Calculated properties

With ωB97M-V/SMD//B3LYP-D4, we obtain for the silicon nitride wet-etch step in which aqueous H₃O⁺ breaks the Si-N bond of the model cluster Si(NH₂)F₂-NHSiH₃ by acid hydrolysis (3 further explicit waters, etchant at 1 mol/L, an alternative to the lowest path found, associative path) (remark: this method missed its lab check; ωB97M-V's Si-N barriers are far below those from measured etch rates) a ΔG‡ at 25 °C (maximum rise in G from the reactants or any prior minimum) of 42.8 kJ mol⁻¹.